* HNMe2 adsorbed on bare Ni(100), coverage 1.04 per nm², intact: rev-vdW-DF2 length of the shortest adsorbate-to-surface N-Ni bond 2.03 Å